At the PBEsol+SOC level, Ti$_2$CrN (No. 164) shows a net magnetization of 0.00 μB per atom. At the optB86b-vdW level, Mn$_3$N (No. 182) (remark: not the ground state) shows a net magnetization of 0.68 μB per atom. At the HISS level, Sr$_3$VO$_4$ (No. 13) shows a net magnetization of 0.00 μB per atom. According to AM05, PtNiCu$_2$ (No. 25) has a net magnetization of 0.09 μB per atom. According to LAK, Mg$_4$IrMn (No. 97) has a net magnetization of 0.70 μB per atom. At the DFT-LDA level, Ti4NbCo5 (P4/mmm) shows a net magnetization of 0.00 μB per atom. According to DFT-LDA, L12 MnNi$_3$ (No. 221) (uniaxial strain ∥ [001]: +2%, transverse dimensions constant) has a net magnetization of 1.09 μB per atom. As measured, unstrained MnNi3 (Cu3Au type, Pm-3m) has a saturation moment per atom of 1.1 μB (0 K, ordered). At the optB88-vdW+U level, MgVI$_4$ (No. 166) (uniaxial strain ∥ [11$\bar{2}$0]: +3.6%, transverse dimensions constant) shows a net magnetization of 0.50 μB per atom. According to HISS, Ni$_2$RhAl (No. 123) (remark: doubtful: it relaxed to a cell whose proportions differ from the given one's by over 8%) has a net magnetization of 0.38 μB per atom. According to WC, LuMn$_2$Sb$_2$ (No. 164) has a net magnetization of 0.00 μB per atom. According to DFT-LDA, Ag$_2$RhCu (No. 99) has a net magnetization of 0.00 μB per atom. According to r2SCAN meta-GGA, stannite Cu2MnSnSe4 (I-42m) (+2% biaxial strain in the (001) plane) has a net magnetization of 0.62 μB per atom.